According to r2SCAN, a substitutional iron dopant (FeNb) in bcc niobium has an on-site magnetic moment of the solute of 2.1 μ_B and a change in total magnetic moment due to the defect of 0.2 μ_B.